r²SCAN gives orthorhombic La2PdCu3 (Fmmm, #69) a lattice parameter along the a axis of 7.742 Å, a cell parameter along the b axis of 8.683 Å and a c-axis length of 15.06 Å.

HSE03 predicts that a neutral cesium monovacancy (VCs) (9-fold site) in monoclinic Cs3IrF6 (C2/m, #12) (30-site supercell) (remark: doubtful: differences from other cells or methods may come from unequal k-meshes, smearings or other settings) has a highest spin moment of any atom of 0.413 μ_B.

GGA-PBEsol predicts that MgMnPt2 (P4/mmm) (remark: not the ground state) has a density of states within about 0.4 eV of the Fermi energy of 0.363 states/eV per atom, a spin polarization P close to the Fermi level of 3.69 % and a highest spin moment of any atom of 3.933 μ_B.

GGA-PBEsol gives the (10-11) surface of CoCu (R-3m) (6.4 Å film) a surface energy per unit area of 2.34 J m⁻².

r²SCAN predicts that a 2D slab of orthorhombic Sn2ZnO3 (Pmmn, #59) (1L) (remark: doubtful: it includes the strain energy of another functional's geometry) has a formation energy from the elements of -1.33 eV per atom.

r²SCAN+rVV10 predicts that a neutral silicon monovacancy (VSi) (site 2 of 3) in tetragonal TiNbNi2Si4 (P4mm, #99) (32-site supercell) has a density of states within about 0.4 eV of the Fermi energy of 0.595 states/eV per atom.

mBEEF predicts that a (101)-oriented film of Ti5Sb3 (ca. 7 Å thick) has an E_vac − EF of 4.06 eV.

rVV10 predicts that a 2D slab of monoclinic Bi3SbS2Te4 (Pm, #6) (2 ML) has a cleaving energy of 0.44 J m⁻².